At the r2SCAN+U level, MnTaO4 (P2/c) shows a Neel temperature of 37 K, a mean field temperature of 64 K, a Curie Weiss temperature of -37 K, a magnon bandwidth of 10 meV, a fastest magnon speed of 3.2 km/s and a slowest magnon speed of 1.7 km/s.

At the r2SCAN+rVV10 level, Cu(BF4)2 (C2/m) shows an electron density of states mass of 36 m_e, an effective density of conduction states at 300 K of 5.3e+21 per cm³, a distance to the conduction bottom of the other spin of 4.98 eV, a hole mass of 34 m_e, a hole density of states mass of 20 m_e and an effective density of valence states at 300 K of 2.3e+21 per cm³.